Calculated properties

MgSn3O4 (space group C2/m, #12), two-dimensional (2D) nanosheet, 1-layer slab by HSE06+D3 -> E_vac − E_CBM 2.44 eV
BiSnO2Br (space group Fmm2) by DFT (PBEsol) -> volume per atom 19.0 A^3/atom
ordered Hf0.75Ti0.25NiSi (space group P-43m, #215) by DFT (PBEsol) -> theoretical density 8.461 g/cm³, average nearest-neighbor distance ⟨dNN⟩ 2.438 Å, unit cell dimension a 5.673 Å, average distance from Ti to its 4 nearest neighbors 2.401 Å, average distance from Hf to its 4 nearest neighbors 2.476 Å
TaTi2O6(001) surface (space group P4_2/mnm, #136), 8.9 Å thick film by r²SCAN+D3(BJ)-ATM -> valence band maximum below the vacuum level 3.87 eV